DFT results

PBEsol on rescaled r2SCAN geometries predicts that a free-standing 1.15 nm thick (111) film of Al (space group Fm-3m) (5 atomic layers, with 7.3 O atoms/nm² adsorbed in an ordered layer on the top face) (remark: this method missed its lab check on elements' work functions) has a work function (mean of the top and bottom faces) of 4.23 eV.
rev-vdW-DF2 gives NH-covered Si-terminated C54-TiSi2(111) (1.36 nm² of surface per periodic cell) (remark: the surface itself rearranges) a work function (2.2 per nm²) of 4.12 eV, a mean Bader charge per adsorbate (2.2 per nm²) of -1.41 e, a work function (4.4 per nm²) of 3.68 eV, a mean Bader charge per adsorbate (4.4 per nm²) of -1.45 e, a work function (11.0 per nm²) of 2.84 eV and a mean Bader charge per adsorbate (11.0 per nm²) of -1.48 e.
r2SCAN+rVV10 predicts that a pseudomorphic Zn overlayer on V(100) (2-monolayer film) (remark: the slab's magnetism may be an artefact) has a work function of 4.35 eV, a shortest distance from the first layer to substrate V of 2.67 Å, a Bader charge per atom of the first layer of -0.39 e and a magnitude of the top layer's Hirshfeld spin moment per atom of 0.00 μB.
PBEsol on rescaled r2SCAN geometries predicts that a substrate-free layer, 1.08 nm thick, parallel to the (0001) plane of Os (space group P6_3/mmc, #194) (5 monolayers) (remark: this method missed its lab check on elements' work functions) has a work function of 5.39 eV.
RPBE on rescaled r2SCAN geometries gives a substrate-free layer, 0.64 nm thick, parallel to the (001) plane of TiAl3 (space group I4/mmm, #139) (D022 structure, 3 atomic layers, both faces Al-terminated) (remark: this method missed its lab check on elements' work functions) a work function of 4.20 eV.
rev-vdW-DF2 predicts that B adatom layer on the (111) face of nickel (0.85 nm² of surface per periodic cell) has a work function (1.2 per nm²) of 5.35 eV, a mean Bader charge per adsorbate (1.2 per nm²) of -0.01 e, a work function (23.6 per nm²) of 5.28 eV and a mean Bader charge per adsorbate (23.6 per nm²) of -0.02 e.
r2SCAN+rVV10 gives a pseudomorphic Ni overlayer on Pt(110) (1-ML overlayer) (remark: the slab's magnetism may be an artefact) a work function of 4.52 eV, a shortest distance from the first layer to substrate Pt of 2.46 Å, a Bader charge per atom of the first layer of 0.45 e, a magnitude of the top layer's Hirshfeld spin moment per atom of 1.19 μB and a top layer's d-band centre relative to the Fermi level of -1.81 eV.
RPBE on rescaled r2SCAN geometries gives a substrate-free layer, 1.13 nm thick, parallel to the (110) plane of Al2Cu (space group I4/mcm, #140) (11 atomic planes, both surfaces ending in Al 0.77 Å above the adjacent Cu plane as cut) (remark: this method missed its lab check on elements' work functions) a work function of 4.14 eV.
PBEsol on rescaled r2SCAN geometries predicts that a substrate-free layer, 0.67 nm thick, parallel to the (111) plane of Ir (space group Fm-3m, #225) (3 monolayers) (remark: this method missed its lab check on elements' work functions) has a work function of 5.51 eV.
RPBE on rescaled r2SCAN geometries predicts that a freestanding [100]-oriented nanowire, 1.69 nm in diameter, of Mo (space group Im-3m, #229) (45 atoms in one repeat length) (remark: this method missed its lab check on elements' work functions) has a work function of 3.91 eV.
rev-vdW-DF2 predicts that NH3* on Ru(10-11) (0.93 nm² of surface per periodic cell) has a work function (1.1 per nm²) of 4.20 eV, a mean Bader charge per adsorbate (1.1 per nm²) of 0.14 e, a work function (2.2 per nm²) of 3.43 eV, a mean Bader charge per adsorbate (2.2 per nm²) of 0.11 e, a work function (3.2 per nm²) of 2.91 eV and a mean Bader charge per adsorbate (3.2 per nm²) of 0.08 e.
rev-vdW-DF2 predicts that adsorbed NH on the Al/Co-terminated (110) surface of CoAl (0.91 nm² of surface per periodic cell) (remark: the surface itself rearranges; may be far too high, as forms that rebuild the surface were set aside) has a work function (15.4 per nm²) of 2.87 eV and a mean Bader charge per adsorbate (15.4 per nm²) of -1.15 e.
r2SCAN+rVV10 gives a pseudomorphic Ag overlayer on Pt(110) (1-ML overlayer) (remark: the slab's magnetism may be an artefact) a work function of 4.41 eV, a shortest distance from the first layer to substrate Pt of 2.81 Å, a Bader charge per atom of the first layer of 0.18 e, a magnitude of the top layer's Hirshfeld spin moment per atom of 0.00 μB and a top layer's d-band centre relative to the Fermi level of -3.79 eV.
r2SCAN+rVV10 gives a pseudomorphic Cu overlayer on Ni(111) (3-monolayer film) a work function of 5.06 eV, a shortest distance from the first layer to substrate Ni of 2.49 Å, a Bader charge per atom of the first layer of 0.01 e, a magnitude of the top layer's Hirshfeld spin moment per atom of 0.00 μB and a top layer's d-band centre relative to the Fermi level of -2.71 eV.
rev-vdW-DF2 predicts that Al-terminated γ-TiAl(110) bearing a CH adlayer (1.37 nm² of surface per periodic cell) has a work function (0.7 per nm²) of 4.18 eV, a mean Bader charge per adsorbate (0.7 per nm²) of -1.84 e, a work function (2.2 per nm²) of 3.98 eV, a mean Bader charge per adsorbate (2.2 per nm²) of -1.85 e, a work function (4.4 per nm²) of 3.66 eV and a mean Bader charge per adsorbate (4.4 per nm²) of -1.80 e.
r2SCAN+rVV10 predicts that a pseudomorphic W overlayer on Zn(0001) (2-monolayer film) has a work function of 5.73 eV, a shortest distance from the first layer to substrate Zn of 2.79 Å, a Bader charge per atom of the first layer of 0.08 e, a magnitude of the top layer's Hirshfeld spin moment per atom of 0.00 μB and a top layer's d-band centre relative to the Fermi level of 0.05 eV.
r2SCAN+rVV10 predicts that single-atom Nb on a free-standing graphene monolayer with a 4-atom vacancy (central C + 3 first neighbours) (adsorption site, 68-atom periodic sheet) has a work function (on the atom's side) of 4.79 eV.
rev-vdW-DF2 predicts that an adsorbed layer of NO on Si-terminated CoSi2(111) (1.12 nm² of surface per periodic cell) has a work function (0.9 per nm²) of 5.26 eV and a mean Bader charge per adsorbate (0.9 per nm²) of -1.57 e.
rev-vdW-DF2//r2SCAN+rVV10 gives rhodium (111) surface, bare before adsorption, with 16.1 × 10¹⁴ H atoms/cm² adsorbed (simulation cell with a 0.75 nm² cross-section parallel to the surface) (remark: r2SCAN+rVV10 missed its lab check on level shifts; r2SCAN+rVV10's magnetism here may be an artefact) a work function of 5.35 eV and a change in work function from the unmodified surface of -0.09 eV.
DFT-r2SCAN predicts that a freestanding [110]-oriented nanowire, 2.04 nm in diameter, of Ag (space group Fm-3m, #225) (55 atoms in one repeat length) (remark: this method missed its lab check on elements' work functions) has a work function of 4.24 eV.
DFT-r2SCAN predicts that a substrate-free layer, 1.1 nm thick, parallel to the (100) plane of CoSi (space group P2_13, #198) (20-atomic-layer slab, both surfaces Co/Si-terminated and cut 0.87 Å above the next Co/Si layer, ordered F adlayer on the top surface at 5.2 atoms/nm²) (remark: this method missed its lab check on elements' work functions; magnetic here, unlike the bulk, perhaps spuriously) has a work function (mean of the top and bottom faces) of 5.25 eV.
rev-vdW-DF2 predicts that δ-Ni2Si(100) slab (cell axes b < a < c) with Ni termination and a CN adsorbate layer (1.05 nm² of surface per periodic cell) has a work function (6.7 per nm²) of 7.22 eV, a mean Bader charge per adsorbate (6.7 per nm²) of -0.62 e, a work function (7.6 per nm²) of 7.07 eV and a mean Bader charge per adsorbate (7.6 per nm²) of -0.67 e.
r2SCAN+rVV10 gives a full inhibitor layer of chlorotrimethylsilane (bound by SiMe3Cl → SiC3H9* + Cl*) on TiN (100), bare (in-plane cell area 1.78 nm², areal density of 2.2 molecules/nm²) (remark: its electronic state is in doubt) a work function of 4.51 eV.
r2SCAN+rVV10 predicts that a pseudomorphic Zn overlayer on Ag(111) (1-ML overlayer) has a work function of 4.57 eV, a shortest distance from the first layer to substrate Ag of 2.78 Å, a Bader charge per atom of the first layer of 0.08 e and a magnitude of the top layer's Hirshfeld spin moment per atom of 0.00 μB.
rev-vdW-DF2 predicts that adsorbed CH3CH(CH2)CH3 on the Al/Ni-terminated (110) surface of NiAl (0.94 nm² of surface per periodic cell) has a work function (1.1 per nm²) of 4.49 eV, a mean Bader charge per adsorbate (1.1 per nm²) of -0.65 e, a work function (2.1 per nm²) of 4.45 eV, a mean Bader charge per adsorbate (2.1 per nm²) of -0.66 e, a work function (3.2 per nm²) of 4.07 eV and a mean Bader charge per adsorbate (3.2 per nm²) of -0.66 e.
DFT-r2SCAN predicts that a free-standing 1.34 nm diameter [110] nanowire of Nb (space group Im-3m) (36 atoms per repeat) (remark: this method missed its lab check on elements' work functions; magnetic here, unlike the bulk, perhaps spuriously) has a work function of 3.71 eV.
rev-vdW-DF2 gives an adlayer of atomic N on Mo/N-terminated β-Mo2N(001) (1.08 nm² of surface per periodic cell) a work function (16.7 per nm²) of 7.92 eV and a mean Bader charge per adsorbate (16.7 per nm²) of -0.85 e.
DFT-r2SCAN gives a freestanding [111]-oriented nanowire, 0.56 nm in diameter, of RuSi (space group Pm-3m, #221) (10 atoms per unit cell, composition Ru5Si5) (remark: this method missed its lab check on elements' work functions; magnetic here, unlike the bulk, perhaps spuriously) a work function of 4.48 eV.
r2SCAN+rVV10 gives one Cr atom on free-standing graphene with a six-atom hole (one ring) (where it lands, in a periodic sheet of 66 atoms) a work function (on the atom's side) of 4.89 eV.
PBEsol on rescaled r2SCAN geometries predicts that a freestanding [010]-oriented nanowire, 0.74 nm in diameter, of IrSi (space group Pnma, #62) (10 atoms per unit cell, composition Ir5Si5) (remark: this method missed its lab check on elements' work functions) has a work function of 4.65 eV.
rev-vdW-DF2 predicts that single Rh atom on freestanding pristine monolayer 1H-NbS2 (adsorption site, 48-atom periodic sheet) has a work function (on the atom's side) of 5.91 eV.
r2SCAN+rVV10 gives a zinc film strained to the in-plane lattice constant of monolayer MoS2 (3-monolayer film) a work function of 4.48 eV, a shortest distance from the first layer to substrate S of 2.43 Å, a Bader charge per atom of the first layer of 0.18 e and a magnitude of the top layer's Hirshfeld spin moment per atom of 0.00 μB.